DFT results

Q: What does r2SCAN meta-GGA give for hexagonal La5Pb3Sb (space group P63/mcm)?
A: The E_form is -0.92 eV/atom.

Q: What does r2SCAN meta-GGA give for tetragonal Hf2NbAl (space group P4/mmm)?
A: The E_form is -0.21 eV/atom.

Q: What does r2SCAN+rVV10 give for tetragonal RbNaMg2P2 (space group P4mm)?
A: The E_form is -0.74 eV/atom.

Q: What does r2SCAN meta-GGA give for hexagonal Ca3PtAl3Si2 (space group P-62m)?
A: The E_form is -0.72 eV/atom.

Q: What does r2SCAN+rVV10 give for orthorhombic Cs5NbO4F2 (space group Amm2)?
A: The E_form is -2.56 eV/atom.

Q: What does r2SCAN+rVV10 give for monoclinic C20O2I2F8 (space group P21/c)?
A: The E_form is -0.42 eV/atom.

Task: estimate the r2SCAN+U+rVV10 result for Cs2MgCrBr6 (space group C2/m).
Answer: E_form -1.66 eV/atom

Q: What does r2SCAN meta-GGA give for rhombohedral Hf3Fe8Al (space group R3m)?
A: The E_form is -0.23 eV/atom.